{"formula": "an O vacancy near the interface of SiO2 on 4H-SiC(1-100)", "case": "4.6 Å into the amorphous SiO2 from interface 2, at a site bonded to 2 Si", "xc": "TASK", "remark": "one site in one model; shallow levels aren't counted", "equilibrium defect charge at E_F − E_V = 0, referenced to the 4H-SiC valence band [e]": 2, "stable charge state at the CBM of 4H-SiC [e]": 0.00}
{"formula": "a C dangling bond (backed by three Si) with added F near the interface of Al2O3 on 4H-SiC(0001)", "case": "1.0 Å into the 4H-SiC from interface 2, the C face, (000-1), of 4H-SiC against Al2O3", "xc": "HSE", "remark": "one site in one model; shallow levels aren't counted; a lower structure may be missing; the passivant doesn't stay bonded at the defect; the defect moves or rebonds away from this site", "equilibrium defect charge at E_F − E_V = 0, referenced to the 4H-SiC valence band [e]": 0.00, "stable charge state at the CBM of 4H-SiC [e]": -2}